AlAs (F-43m) with Te replacing 1.56% of the As atoms (3.4×10²⁰ cm⁻³), periodic neutral impurities, r2SCAN lattice of the undoped host, spin-orbit coupling neglected
functional: TASK on r²SCAN geometries
remark: not checked against measurements
penetration of the Fermi level into the conduction band: 0.223 eV

HfO2 in Pca21, Sr on Hf's site next to interstitial H, charge 0, spin 1/2, about C1 symmetry, nucleus: Hf with 7 O at 2.01 to 2.32 Å, 2.09 Å from the atom with the most spin
functional: PBEsol on HSE06 geometries
remark: this charge is never the stable one; the electron may be partly the host's own
net spin within the atom's Voronoi cell: -0.007 electrons

zinc-blende InP in F-43m, complex of B replacing In and an interstitial H atom (B_In–H_i), charge 0, spin 1/2, about C3v symmetry, nucleus: P with 4 In at 2.55 to 2.56 Å, 4.02 Å from the atom with the most spin, mean of 3 alike
functional: HSE06
remark: this charge is never the stable one; the isotropic part lacks core polarization
³¹P HFC Axx (principal value of smallest magnitude): 27.9 MHz
³¹P hyperfine parameter Ayy (principal value of intermediate magnitude): 28.6 MHz
largest-magnitude principal value of the ³¹P hyperfine tensor: 52.6 MHz

atomic O adsorbed on Si-terminated Mo3Si(110) precovered with 8.9 O per nm², periodic surface cell of 1.35 square nanometres
functional: rev-vdW-DF2
remark: the surface itself rearranges; the layer has a lower arrangement that the search missed
net charge of the adsorbed species by Bader analysis: -1.58 e
largest harmonic frequency of the adsorbed species: 574 cm-1

interstitial O near the interface of Si2N2O on Si(001), 1.8 Å into the Si from interface 2, bonded to 2 Si at charge 0, bonded to 2 Si at charge -2, Fermi level at the VBM of Si, against O2 molecules
functional: HSE06
remark: one site in one model; not checked against measurements
defect formation energy in charge state 0: -3.65 eV
defect formation energy in charge state -1: 0.06 eV
defect formation energy in charge state -2: 0.72 eV

monoclinic ZrO2 in P21/c, Nb on Zr's site next to interstitial H, in its lowest form at each charge
functional: HSE06
remark: the supercell may bias an open shell's anisotropy; not checked against measurements
rate of change of the formation energy with equibiaxial tensile strain in (001), charge +1, Fermi level at the top of the valence band: 11 meV/%
∂E_form/∂ε for [100] uniaxial loading with free lateral relaxation, tensile strain positive, charge +1, Fermi energy at the VBM: 25 meV/%

β-Si3N4(0001) with 6.0 NH2/nm² and 6.0 NH/nm², band of the wag of NH2 bonded to Hf and Si (the 3rd highest in wavenumber of 3 such; one mode per cell) at the reacting site after the step N-HfCl3* + N2H4 → N-HfCl2(NHNH2)* + HCl (earlier: HfCl4 binds at N-H and loses Cl as HCl), slab model with a cell area of 1.5 nm²
functional: PBEsol
remark: such values missed their lab check in r2SCAN+rVV10; the product may have lower forms; less sure, as it couples to atoms that were held
harmonic frequency: 719 cm-1

SiH3CH3 adsorbed at 1.8 C6H6 nm⁻² precoverage on the Si-terminated tetragonal MoSi2(112) surface, periodic surface cell of 1.65 square nanometres
functional: RPBE//rev-vdW-DF2
remark: the same calculation in rev-vdW-DF2 missed its lab check on clean surfaces
chemisorption or physisorption energy (negative if bound): 0.15 eV

non-crystalline In–Ga–Zn oxide with [In]:[Ga]:[Zn] = 1:3:2, O atom (neighbours Ga at 1.84 Å (which has 4 O), Zn at 1.90 Å (3 O), Zn at 2.13 Å (4 O), In at 2.37 Å (6 O); 3.01 Å from the defect) at an O vacancy (charge +2; the missing O was bonded to 1 In, 1 Ga and 1 Zn; nearest metals Zn at 2.4 Å, In at 2.9 Å, Ga at 3.2 Å, Ga at 3.3 Å and Ga at 3.4 Å), broadening = 1 eV, energy calibrated to expt. ZnO peak
functional: LAK with a full core hole on r²SCAN geometries
remark: such values missed their lab check; a learned potential made the glass
O K-edge absorption onset at a cross section of 0.25 Mb: 532.29 eV
E_centroid (O K-edge XAS, 528–548 eV): 538.35 eV
E_peak (O K-edge XAS, peak 1 of 2): 534.9 eV
O K-edge absorption peak energy (2nd of 2 peaks): 545.0 eV

bare Ge(100) slab with p(2×2) dimer buckling, Si atom (bonded to 4 O) of intact adsorbed Si(OEt)4, 0.78 nm⁻² coverage
functional: r²SCAN+rVV10
shortest Si-O bond distance: 1.61 Å
distance from Si to its farthest bonded O neighbor: 1.68 Å
Δz above the uppermost heavy atom of the adsorbate-free surface: 2.6 Å

cubic OsAl in Pm-3m, vacancy-mediated Sc diffusion, from substitutional Sc on the Os sublattice plus an Os vacancy, the most stable pair having Sc on an Al site
functional: r2SCAN
remark: not checked against measurements; an upper bound; activation energies built on it missed their lab check
3D migration barrier: 2.87 eV
E_saddle,max (solute hops) − E_min (solute–vacancy pair): 1.68 eV

bare Ni(111), ordered monolayer of the phosphonic acid C8H19O3P (R-PO(OH)2 → RPO3H* + ½ H2, R = octyl), 4.81 molecules per nm², 1 per cell
functional: optB88-vdW on rev-vdW-DF2 geometries
remark: not checked against measurements; uncertain by about 0.2 μB
coating-induced spin moment change of the ferromagnetic slab: 0.2 μB per molecule

non-crystalline In–Ga–Zn oxide with [In]:[Ga]:[Zn] = 1:1:2, Ga atom (bonded to 4 O; 3.93 Å from the defect) at interstitial H (charge -1; as H on metal; nearest metals Ga at 1.6 Å, In at 2.2 Å, Zn at 2.6 Å, Zn at 2.7 Å and Ga at 3.6 Å)
functional: HSE06 on r²SCAN geometries
remark: such values missed their lab check; a learned potential made the glass; usually not the lowest form at this charge; includes a lasting rearrangement of the glass; the sign means little, as η is near 1
NQCC C_Q for Ga-71: 8.2 MHz

GaMe3 adsorbed on 4H-SiC(000-1), with one H on each top C atom, molecular adsorption, coverage 1.02 nm⁻²
functional: r²SCAN+rVV10
remark: not checked against measurements
E_slab+ads − E_slab − E_ads,free: -0.45 eV

(2×1)-reconstructed Si0.5Ge0.5(100) surface with each dimer atom terminated by one hydrogen atom, etch step (*Ge)(*Si)(*SiH)Ge(OH) + H2O(g) → (*Ge)(*SiH)Ge(OH)2 + *SiH (H2O breaking the Ge-Si back bond), at the Ge initially bonded to O (1.81 Å), Si (2.40 Å), Si (2.48 Å) and Ge (2.45 Å), breaking its 2.40 Å bond, 1.22 nm² cell
functional: transition-state theory on RPBE//r²SCAN+rVV10
remark: r2SCAN+rVV10 missed its lab check on barriers; one random arrangement of the alloy
base-10 logarithm of the reaction rate in s⁻¹ per unoccupied site, starting from the gaseous reactant at 1 Torr and 25 °C: -26.5
base-10 logarithm of the reaction rate in s⁻¹ per unoccupied site, starting from the gaseous reactant at 1 Torr and 250 °C: -14.4
base-10 logarithm of the reaction rate in s⁻¹ per unoccupied site, starting from the gaseous reactant at 1 Torr and 600 °C: -7.8

reaction Ru(Me-amd)2(CO)2* → Ru(Me-amd)2(CO)* + CO* on Al/Ru-terminated RuAl(110), Me-amd: N,N'-dimethylacetamidinate
functional: harmonic transition-state theory on r²SCAN+rVV10//rev-vdW-DF2
remark: the same calculation in rev-vdW-DF2 missed its lab check on barriers; the barrier may be too low, as DFT didn't follow the whole path; the slab's lower magnetic state isn't used
decadic logarithm of the forward rate coefficient in s⁻¹ at 200 °C: 11.3
decadic logarithm of the forward rate coefficient in s⁻¹ at 300 °C: 11.6
decadic logarithm of the forward rate coefficient in s⁻¹ at 400 °C: 11.9
lg(k_rev/s⁻¹) at 300 °C, site-normalised, unit coverages: 5.2
log10 of the reaction probability per incident gas molecule at 300 °C: 0.0

zinc-blende GaAs in F-43m, interstitial Au, charge +1, atom: Au with 3 Ga at 2.54 to 2.56 Å and 3 As at 2.55 Å, part of the defect
functional: r2SCAN
QTAIM atomic charge of Au in the ground state: -0.32 e

Si dangling bond (backed by two Si and one O) with added O near the interface of HfO2/SiO2 on Si(001), 0.6 Å below the upper SiO2/Si(001) interface (interface 1), in the Si
functional: r2SCAN
remark: one site in one model; the site was built around H, so may be tight; a lower structure may be missing; the passivant also bonds to other atoms; the defect moves or rebonds away from this site; not checked against measurements
E_bind of O (isolated-atom reference, positive = stable against loss of the atom), same charge +1 with and without the atom: 7.00 eV
E_bind (isolated O atom reference, EF = E_VBM(Si), > 0 if bound): 7.00 eV
binding energy referenced to a single O atom in vacuum (Fermi level midway between the Si VBM and CBM, positive for exothermic binding): 6.74 eV

product adduct in the gas-phase ligand-exchange reaction of HfCl4 with Ga(CH3)3 to give Hf(CH3)Cl3 and Ga(CH3)2Cl, S = 0
functional: PBE0-D3(BJ)//ωB97X-D3(BJ)
remark: not checked against measurements
relative enthalpy ΔH at 298 K (isolated reactants taken as zero): -49.1 kJ/mol

wurtzite AlN in P63mc, complex of Si replacing Al and Zn replacing Al (Si_Al–Zn_Al), charge +1, spin 1/2, about C1 symmetry, nucleus: Al with 4 N at 1.87 to 1.90 Å, 1.9 Å from the atom with the most spin
functional: HSE06
²⁷Al CQ: 4.83 MHz
asymmetry of the EFG tensor: 0.52
net spin within the atom's Voronoi cell: -0.003 electrons
atomic s spin population ρs (PAW sphere): -0.003 electrons
local p-channel spin population (PAW-sphere projection): -0.004 electrons
atomic d spin population ρd (PAW sphere): 0.003 electrons

2H-MoS2 in P63/mmc, complex of C replacing S and Ti replacing Mo (C_S–Ti_Mo), 2H polytype, experimental lattice constants, charge state 0
functional: r2SCAN
remark: such values missed their lab check, which had only other elements
ΔEB(S 2p) relative to the perfect crystal (initial state, mean of 2 atoms 3.8 Å from the defect centre): -0.05 eV
ΔEB(Mo 3d) relative to the perfect crystal (initial state, mean of 2 atoms 4.3 Å from the defect centre): -0.11 eV

transition state for Cl diffusion into Si/Ti-terminated Ti5Si3(0001), Cl coverage 2.1 × 10¹⁴ cm⁻², lowest-energy adsorption site ↔ lowest-energy subsurface site no deeper than 2.15 Å
functional: rev-vdW-DF2
vibrational wavenumber of Cl in the frozen host (lower of two modes normal to the path): 388 cm-1
higher of the two Cl vibrational frequencies perpendicular to the path (host atoms fixed): 389 cm-1

wurtzite GaN, complex of Fe replacing Ga and Li replacing Ga (Fe_Ga–Li_Ga), charge -2, spin 5/2, about Cs symmetry, nucleus: Li with 4 N at 2.03 to 2.08 Å, part of the defect, 3.13 Å from the atom with the most spin
functional: HSE06
⁷Li isotropic hyperfine coupling constant: 0.78 MHz
anisotropic ⁷Li hyperfine constant b (A∥ = a + 2b): 0.95 MHz
CQ(⁷Li): -0.05 MHz
net spin within the atom's Voronoi cell: 0.009 electrons
local p-channel spin population (PAW-sphere projection): 0.001 electrons

CH2CHCHC adsorbate on the Si termination of HfSi(210) (axis convention b < c < a)
functional: rev-vdW-DF2
net charge of the adsorbed species by Bader analysis: -1.80 e
adsorption-induced work function shift Δφ for a surface area of 1.07 nm² per adsorbate: -0.04 eV
largest harmonic frequency of the adsorbed species: 3083 cm-1

an As vacancy near the interface of Al2O3 on In0.5Ga0.5As(110), 7.1 Å into the In0.5Ga0.5As from interface 1, the upper (110) face of In0.5Ga0.5As against Al2O3, at a site bonded to 2 Ga + 2 In
functional: HSE06
remark: one site in one model; one charge is only metastable; includes a wider rearrangement of the stack; this method missed its lab check; includes rebonding
position of the vertical -1 → -2 level above the top of the valence band of In0.5Ga0.5As: 1.33 eV
E_relax after vertical transition (-1 → -2): 0.19 eV
mass-weighted distortion ΔQ (-1/-2): 14.6 amu^½ Å

cubic diamond (C), substitutional Se atom (Se_C), charge -1, spin 1/2, about Cs symmetry, nucleus: C with 4 C at 1.53 to 1.57 Å, 3.07 Å from the atom with the most spin, mean of 2 alike
functional: HSE06
remark: this charge is never the stable one; probably depends on the cell's size
smallest-magnitude principal value of the ¹³C hyperfine tensor: 30.8 MHz
A(¹³C) principal value (second largest in magnitude): 31.4 MHz
¹³C hyperfine principal value Azz (largest in magnitude): 33.6 MHz
core polarisation term of the ¹³C isotropic HFCC: 0.18 MHz

ZrO2 in the tetragonal P42/nmc structure with Y replacing 12.5% of the cations, charge-balanced by vacancies on 3.12% of the O sites, Zr28Y4O62 SQS supercell, one configuration, matched to the polar phase's (001) plane at +2% biaxial strain, own lowest-energy orientation
functional: HSE06 on r²SCAN+rVV10 geometries
remark: not checked against measurements; a more distorted form of the stress-free polar phase is lower; the tetragonal cell is distorted, and is tetragonal only on average
offset of the highest occupied level from that of the polar Pca2_1 film, aligned at the anions: -0.04 eV
E_CBM − E_CBM(polar Pca21 film), aligned at the anions: 0.39 eV

hydroxylated (101) face of α-cristobalite SiO2 with 4.9 OH nm⁻² present as single silanols, band of the Si-O stretch of OH bonded to Si (mixed with the symmetric N-C stretch of CH3 bonded to N; the higher in wavenumber of 2 such; one mode per cell) at the reacting site before the step O-Mo(NMe2)3* → O-MoH(NMe2)2* + MeN=CH2 (earlier: Mo(NMe2)4 binds at O-H and loses NMe2 as HNMe2), slab model with a cell area of 1.6 nm²
functional: r²SCAN+rVV10
remark: not checked against measurements
IIR per cell (E ⊥ surface): 120 km/mol

Rh(hfac)(CO) adsorbed on Rh(100), hfac: hexafluoroacetylacetonate
functional: rev-vdW-DF2
intra-adsorbate Rh–O bond length: 2.15 Å
longest C–F bond in the adsorbed species: 1.36 Å

thermal ABC-type ALD of CoSi (A = Co2(CO)8, B = SiHCl3, C = H2) on Co/Si-terminated CoSi(100), doses: 10 Pa for 2 s then 100 Pa for 10 s then 100 Pa for 10 s, with 5 s purges
functional: a mean-field microkinetic model on rev-vdW-DF2 (worse than guessing on published processes)
remark: this model missed its lab check; growth from the precursor alone may be false; the model has no sink for the precursor's carbon, so any that stays limits growth; self-limited growth, off the film's composition, with solid SiO2 favoured
net number of Si atoms deposited per unit area per cycle at 100 °C: 0.027 atoms/nm²

conversion of [Ca(C6H5O7)(H2O)5]⁻ into [Ca(C6H5O7)(OH)(H2O)3]²⁻ + H2O + H⁺ in aqueous solution, ligand, in any protonation state: citrate
functional: PBE0-D3(BJ)/SMD//B3LYP-D4 with no outer waters and a literature proton hydration energy
remark: the same calculation in ωB97M-V/SMD missed its lab check; the method's mean absolute error on like measurements is 4.1 log units
pK_a at 25 °C: 16.8

sapphire (Al2O3), complex of C replacing Al and Y replacing Al (C_Al–Y_Al), charge 0, spin 1/2, about C1 symmetry, nucleus: Y with 7 O at 1.98 to 2.98 Å, part of the defect, 3.19 Å from the atom with the most spin
functional: PBEsol on HSE06 geometries
net spin within the atom's Voronoi cell: 0.009 electrons